Computed values

Compound  Space group  Theory  Remark  Result
MgY<sub>2</sub>GeO<sub>6</sub>  #148  PBEsol  -  elastic stiffness coefficient c<sub>33</sub> 242.6 GPa; elastic stiffness coefficient c<sub>44</sub> 51.50 GPa; ν (Hill average) 0.305; polycrystalline longitudinal elastic wave velocity v<sub>l</sub> 6.296 km s⁻¹; transverse wave speed c<sub>T</sub> in a polycrystalline solid 3.338 km s⁻¹; Debye temperature from elastic constants 500.6 K
BaSrPtZn  R3m  PBEsol  -  elastic stiffness coefficient c<sub>33</sub> 23.89 GPa; elastic stiffness coefficient c<sub>44</sub> 5.02 GPa; Drude ħω_p (rms average over x, y and z) 2.456 eV; ab-plane unscreened plasma frequency 2.463 eV; intraband plasma frequency ω<sub>p</sub> (E ∥ c) 2.441 eV; directionally averaged resistivity–mean free path product 37.99 10⁻¹⁶ Ω m²
Y<sub>3</sub>Pd<sub>2</sub>Cu  #123  PBEsol  -  elastic stiffness coefficient c<sub>33</sub> 143.3 GPa; elastic stiffness coefficient c<sub>44</sub> 35.05 GPa; Drude ħω_p (rms average over x, y and z) 4.717 eV; ab-plane unscreened plasma frequency 5.092 eV; intraband plasma frequency ω<sub>p</sub> (E ∥ c) 3.859 eV; directionally averaged resistivity–mean free path product 12.42 10⁻¹⁶ Ω m²
TiCuAl<sub>3</sub>  #156  HSE06  -  elastic stiffness coefficient c<sub>33</sub> 198.2 GPa; elastic stiffness coefficient c<sub>44</sub> 46.02 GPa; ν (Hill average) 0.289; polycrystalline longitudinal elastic wave velocity v<sub>l</sub> 6.475 km s⁻¹; transverse wave speed c<sub>T</sub> in a polycrystalline solid 3.526 km s⁻¹; Debye temperature from elastic constants 459.7 K
Pb<sub>4</sub>SSe<sub>3</sub>  #123  r2SCAN  -  elastic stiffness coefficient c<sub>33</sub> 126.7 GPa; elastic stiffness coefficient c<sub>44</sub> 18.56 GPa; ν (Hill average) 0.262; polycrystalline longitudinal elastic wave velocity v<sub>l</sub> 3.428 km s⁻¹; transverse wave speed c<sub>T</sub> in a polycrystalline solid 1.947 km s⁻¹; Debye temperature from elastic constants 210.3 K
Ti<sub>3</sub>NbPd<sub>2</sub>  #123  PBEsol  -  elastic stiffness coefficient c<sub>33</sub> 234.4 GPa; elastic stiffness coefficient c<sub>44</sub> 53.49 GPa; Drude ħω_p (rms average over x, y and z) 4.378 eV; ab-plane unscreened plasma frequency 4.728 eV; intraband plasma frequency ω<sub>p</sub> (E ∥ c) 3.576 eV; directionally averaged resistivity–mean free path product 8.339 10⁻¹⁶ Ω m²
Ta<sub>4</sub>Au  #87  PBEsol  -  elastic stiffness coefficient c<sub>33</sub> 267.0 GPa; elastic stiffness coefficient c<sub>44</sub> 80.98 GPa; ν (Hill average) 0.357; polycrystalline longitudinal elastic wave velocity v<sub>l</sub> 4.132 km s⁻¹; transverse wave speed c<sub>T</sub> in a polycrystalline solid 1.946 km s⁻¹; Debye temperature from elastic constants 251.1 K
Ir<sub>2</sub>Si<sub>3</sub>  #164  HSEsol  -  elastic stiffness coefficient c<sub>33</sub> 337.0 GPa; elastic stiffness coefficient c<sub>44</sub> 79.21 GPa; ν (Hill average) 0.383; polycrystalline longitudinal elastic wave velocity v<sub>l</sub> 5.420 km s⁻¹; transverse wave speed c<sub>T</sub> in a polycrystalline solid 2.361 km s⁻¹; Debye temperature from elastic constants 328.3 K
RbScC2O6  R-3  PBEsol  -  elastic stiffness coefficient c<sub>33</sub> 34.01 GPa; elastic stiffness coefficient c<sub>44</sub> 13.81 GPa; ν (Hill average) 0.288; polycrystalline longitudinal elastic wave velocity v<sub>l</sub> 4.961 km s⁻¹; transverse wave speed c<sub>T</sub> in a polycrystalline solid 2.705 km s⁻¹; Debye temperature from elastic constants 376.9 K
FeRu<sub>2</sub>In  #166  r2SCAN  -  elastic stiffness coefficient c<sub>33</sub> 331.4 GPa; elastic stiffness coefficient c<sub>44</sub> 79.01 GPa; highest Γ-point phonon frequency of the simulation cell 239.7 cm-1; highest spin magnetic moment among all atomic sites 3.289 Bohr magnetons; ν (Hill average) 0.318; polycrystalline longitudinal elastic wave velocity v<sub>l</sub> 5.488 km s⁻¹
ZrVCu2Ge4  P4mm  PBEsol  -  elastic stiffness coefficient c<sub>33</sub> 208.3 GPa; elastic stiffness coefficient c<sub>44</sub> 96.68 GPa; ν (Hill average) 0.244; polycrystalline longitudinal elastic wave velocity v<sub>l</sub> 5.678 km s⁻¹; transverse wave speed c<sub>T</sub> in a polycrystalline solid 3.305 km s⁻¹; Debye temperature from elastic constants 443.6 K
Hf<sub>2</sub>TaNbGe<sub>2</sub>  #115  HSE06  -  elastic stiffness coefficient c<sub>33</sub> 346.8 GPa; elastic stiffness coefficient c<sub>44</sub> 95.45 GPa; ν (Hill average) 0.297
WNb<sub>5</sub>C<sub>6</sub>  #187  PBEsol  -  elastic stiffness coefficient c<sub>33</sub> 755.8 GPa; elastic stiffness coefficient c<sub>44</sub> 70.52 GPa; ν (Hill average) 0.314; polycrystalline longitudinal elastic wave velocity v<sub>l</sub> 7.298 km s⁻¹; transverse wave speed c<sub>T</sub> in a polycrystalline solid 3.797 km s⁻¹; Debye temperature from elastic constants 566.3 K
Sc<sub>3</sub>CdGa<sub>2</sub>  #123  HSE06  -  elastic stiffness coefficient c<sub>33</sub> 100.4 GPa; elastic stiffness coefficient c<sub>44</sub> 76.30 GPa; ν (Hill average) 0.265; polycrystalline longitudinal elastic wave velocity v<sub>l</sub> 5.043 km s⁻¹; transverse wave speed c<sub>T</sub> in a polycrystalline solid 2.852 km s⁻¹; Debye temperature from elastic constants 349.1 K
SiSb<sub>2</sub>S<sub>4</sub>  #166  rev-vdW-DF2  -  elastic stiffness coefficient c<sub>33</sub> 45.37 GPa; elastic stiffness coefficient c<sub>44</sub> 24.27 GPa; ν (Hill average) 0.218
HfZr2Zn3  P4/mmm  HSE06  -  elastic stiffness coefficient c<sub>33</sub> 149.8 GPa; elastic stiffness coefficient c<sub>44</sub> 84.61 GPa; ν (Hill average) 0.294; polycrystalline longitudinal elastic wave velocity v<sub>l</sub> 4.692 km s⁻¹; transverse wave speed c<sub>T</sub> in a polycrystalline solid 2.533 km s⁻¹; Debye temperature from elastic constants 319.3 K
SnTi<sub>2</sub>Se<sub>6</sub>  #148  rVV10  -  elastic stiffness coefficient c<sub>33</sub> 39.54 GPa; elastic stiffness coefficient c<sub>44</sub> 8.96 GPa; highest Γ-point phonon frequency of the simulation cell 261.9 cm-1; ν (Hill average) 0.342
CsBaCO<sub>3</sub>F  #187  PBEsol  -  elastic stiffness coefficient c<sub>33</sub> 77.63 GPa; elastic stiffness coefficient c<sub>44</sub> 11.90 GPa; ν (Hill average) 0.318; polycrystalline longitudinal elastic wave velocity v<sub>l</sub> 3.856 km s⁻¹; transverse wave speed c<sub>T</sub> in a polycrystalline solid 1.993 km s⁻¹; Debye temperature from elastic constants 247.5 K
Ca<sub>2</sub>IrB  #160  PBEsol  -  elastic stiffness coefficient c<sub>33</sub> 81.17 GPa; elastic stiffness coefficient c<sub>44</sub> 7.42 GPa; Drude ħω_p (rms average over x, y and z) 3.756 eV; ab-plane unscreened plasma frequency 4.263 eV; intraband plasma frequency ω<sub>p</sub> (E ∥ c) 2.445 eV; directionally averaged resistivity–mean free path product 17.23 10⁻¹⁶ Ω m²
LaAuAgGe<sub>2</sub>  #119  PBEsol  -  elastic stiffness coefficient c<sub>33</sub> 153.6 GPa; elastic stiffness coefficient c<sub>44</sub> 57.57 GPa; Drude ħω_p (rms average over x, y and z) 4.490 eV; ab-plane unscreened plasma frequency 4.455 eV; intraband plasma frequency ω<sub>p</sub> (E ∥ c) 4.559 eV; directionally averaged resistivity–mean free path product 18.28 10⁻¹⁶ Ω m²
SnGePb6  P3m1  HSE06  -  elastic stiffness coefficient c<sub>33</sub> 55.84 GPa; elastic stiffness coefficient c<sub>44</sub> 12.71 GPa; ν (Hill average) 0.318; polycrystalline longitudinal elastic wave velocity v<sub>l</sub> 2.571 km s⁻¹; transverse wave speed c<sub>T</sub> in a polycrystalline solid 1.328 km s⁻¹; Debye temperature from elastic constants 131.3 K
NbRh<sub>2</sub>  #194  PBEsol  -  elastic stiffness coefficient c<sub>33</sub> 414.1 GPa; elastic stiffness coefficient c<sub>44</sub> 39.54 GPa; Drude ħω_p (rms average over x, y and z) 3.885 eV; ab-plane unscreened plasma frequency 3.324 eV; intraband plasma frequency ω<sub>p</sub> (E ∥ c) 4.817 eV; directionally averaged resistivity–mean free path product 10.49 10⁻¹⁶ Ω m²
Ga7As6Sb  I-4m2  PBEsol  -  elastic stiffness coefficient c<sub>33</sub> 103.8 GPa; elastic stiffness coefficient c<sub>44</sub> 50.79 GPa; ν (Hill average) 0.244; empirically estimated Vickers hardness 6.143 GPa; polycrystalline longitudinal elastic wave velocity v<sub>l</sub> 4.737 km s⁻¹; transverse wave speed c<sub>T</sub> in a polycrystalline solid 2.756 km s⁻¹
MgCd<sub>4</sub>Te<sub>5</sub>  #82  r2SCAN  -  elastic stiffness coefficient c<sub>33</sub> 50.78 GPa; elastic stiffness coefficient c<sub>44</sub> 19.57 GPa; highest Γ-point phonon frequency of the simulation cell 242.0 cm-1; ν (Hill average) 0.343; polycrystalline longitudinal elastic wave velocity v<sub>l</sub> 3.319 km s⁻¹; transverse wave speed c<sub>T</sub> in a polycrystalline solid 1.623 km s⁻¹
Pt<sub>3</sub>Li<sub>2</sub>  #164  PBEsol  -  elastic stiffness coefficient c<sub>33</sub> 196.1 GPa; elastic stiffness coefficient c<sub>44</sub> 25.01 GPa; Drude ħω_p (rms average over x, y and z) 7.224 eV; ab-plane unscreened plasma frequency 8.817 eV; intraband plasma frequency ω<sub>p</sub> (E ∥ c) 1.047 eV; directionally averaged resistivity–mean free path product 8.817 10⁻¹⁶ Ω m²
CaFeBiHfO<sub>6</sub>  #146  PBEsol  not the ground state  elastic stiffness coefficient c<sub>33</sub> 154.7 GPa; elastic stiffness coefficient c<sub>44</sub> 46.92 GPa; highest Γ-point phonon frequency of the simulation cell 640.3 cm-1; highest spin magnetic moment among all atomic sites 3.826 Bohr magnetons; CaBi<sub>2</sub>HfO<sub>6</sub>–CaFe<sub>2</sub>HfO<sub>6</sub> mixing energy (R3 endmembers as reference) 34.44 meV/atom; ν (Hill average) 0.350
GaIn<sub>4</sub>N<sub>5</sub>  #87  r2SCAN  -  elastic stiffness coefficient c<sub>33</sub> 292.9 GPa; elastic stiffness coefficient c<sub>44</sub> 141.9 GPa; ν (Hill average) 0.253; polycrystalline longitudinal elastic wave velocity v<sub>l</sub> 6.455 km s⁻¹; transverse wave speed c<sub>T</sub> in a polycrystalline solid 3.711 km s⁻¹; Debye temperature from elastic constants 535.0 K
CdNbNi<sub>2</sub>  #123  PBEsol  -  elastic stiffness coefficient c<sub>33</sub> 202.3 GPa; elastic stiffness coefficient c<sub>44</sub> 94.63 GPa; ν (Hill average) 0.345; polycrystalline longitudinal elastic wave velocity v<sub>l</sub> 5.006 km s⁻¹; transverse wave speed c<sub>T</sub> in a polycrystalline solid 2.437 km s⁻¹; Debye temperature from elastic constants 337.0 K
Al<sub>4</sub>PAs<sub>2</sub>Sb  #160  SOGGA  -  elastic stiffness coefficient c<sub>33</sub> 136.3 GPa; elastic stiffness coefficient c<sub>44</sub> 31.11 GPa; ν (Hill average) 0.281; empirically estimated Vickers hardness 5.446 GPa; polycrystalline longitudinal elastic wave velocity v<sub>l</sub> 5.726 km s⁻¹; transverse wave speed c<sub>T</sub> in a polycrystalline solid 3.159 km s⁻¹
Y<sub>2</sub>RhNi  #123  HSE06  -  elastic stiffness coefficient c<sub>33</sub> 152.0 GPa; elastic stiffness coefficient c<sub>44</sub> 36.03 GPa; ν (Hill average) 0.337; polycrystalline longitudinal elastic wave velocity v<sub>l</sub> 4.523 km s⁻¹; transverse wave speed c<sub>T</sub> in a polycrystalline solid 2.241 km s⁻¹; Debye temperature from elastic constants 278.2 K
InAl<sub>2</sub>P<sub>2</sub>Sb  #156  PBEsol  -  elastic stiffness coefficient c<sub>33</sub> 127.7 GPa; elastic stiffness coefficient c<sub>44</sub> 23.03 GPa; ν (Hill average) 0.318; empirically estimated Vickers hardness 3.897 GPa; polycrystalline longitudinal elastic wave velocity v<sub>l</sub> 4.924 km s⁻¹; transverse wave speed c<sub>T</sub> in a polycrystalline solid 2.544 km s⁻¹
K2CaMgAs2  P-4m2  N12  -  elastic stiffness coefficient c<sub>33</sub> 36.57 GPa; elastic stiffness coefficient c<sub>44</sub> 11.90 GPa; ν (Hill average) 0.236; polycrystalline longitudinal elastic wave velocity v<sub>l</sub> 4.065 km s⁻¹; transverse wave speed c<sub>T</sub> in a polycrystalline solid 2.388 km s⁻¹; Debye temperature from elastic constants 256.5 K